First-principles data

[PBE] InAgCoCe2 in Pmc21, -2% biaxial strain parallel to (100): maximum first-shell Co–neighbour separation r_max = 2.809 Å, ε_⊥ (normal to the (100) plane) = 2.453 %
[PBEsol] Co3Fe in Cmmm, -2.4% biaxial strain parallel to (001): maximum first-shell Co–neighbour separation r_max = 2.527 Å, ε_⊥ (normal to the (001) plane) = 1.991 %
[PBE] Ba2H6CoO6 in P21/c, +2.4% biaxial strain parallel to (010): maximum first-shell Co–neighbour separation r_max = 2.133 Å, ε_⊥ (normal to the (010) plane) = -2.299 %
[PBEsol] Ni3PtCo3Fe in Pmm2, -2.4% uniaxial strain parallel to [010]: maximum first-shell Co–neighbour separation r_max = 2.595 Å, average Poisson strain = 0.668 %
[r²SCAN] NiCoGeSi in Pmm2, -1% biaxial strain parallel to (100): maximum first-shell Co–neighbour separation r_max = 3.017 Å, ε_⊥ (normal to the (100) plane) = 1.806 %
[r²SCAN] NiCo3RuSi10 in Imm2, +1% biaxial strain parallel to (001): maximum first-shell Co–neighbour separation r_max = 2.328 Å, ε_⊥ (normal to the (001) plane) = -1.040 %
[PBEsol] CoFeB in Fmmm: maximum first-shell Co–neighbour separation r_max = 2.656 Å
[PBEsol] Co12NbTi3 in Cmmm, -1.5% biaxial strain parallel to (010): maximum first-shell Co–neighbour separation r_max = 2.554 Å, ε_⊥ (normal to the (010) plane) = 1.027 %
[LDA] Ni4Pt2FeCo in Pmmm, +0.8% biaxial strain parallel to (001): maximum first-shell Co–neighbour separation r_max = 2.554 Å, ε_⊥ (normal to the (001) plane) = -0.938 %
[PBEsol] Co5Ru in Amm2, +3% biaxial strain parallel to (100): maximum first-shell Co–neighbour separation r_max = 2.666 Å, ε_⊥ (normal to the (100) plane) = -1.840 %
[PBE] CoFe4 in Fmmm, +2% uniaxial strain parallel to [010]: maximum first-shell Co–neighbour separation r_max = 2.486 Å, average Poisson strain = -0.516 %
[PBE] CoSc3BC3 in Cm, -0.75% uniaxial strain parallel to [100]: maximum first-shell Co–neighbour separation r_max = 2.151 Å, average Poisson strain = 0.182 %
[PBE] CoFe5Mn in Cm, +0.5% biaxial strain parallel to (100): maximum first-shell Co–neighbour separation r_max = 2.469 Å, ε_⊥ (normal to the (100) plane) = -0.314 %
[PBE] NiCo3Si4 in P21, +4.5% biaxial strain parallel to (100): maximum first-shell Co–neighbour separation r_max = 2.876 Å, ε_⊥ (normal to the (100) plane) = -3.232 %
[PBE] NiCoTi2Ge2 in Pmn21, +1.2% biaxial strain parallel to (001): maximum first-shell Co–neighbour separation r_max = 2.417 Å, ε_⊥ (normal to the (001) plane) = -1.003 %
[PBEsol] NiCoSi2 in Pmm2, -1% uniaxial strain parallel to [001]: maximum first-shell Co–neighbour separation r_max = 2.875 Å, average Poisson strain = 0.300 %